Simulation summary

hybrid DFT (HSE06) predicts that rambergite (manganese monosulfide) (spins up-down-up-down) has a calculated Eg of 3.00 eV. hybrid DFT (HSE06) gives Zn₅Ru₆P in Immm, no. 71 a calculated Eg of 0.00 eV.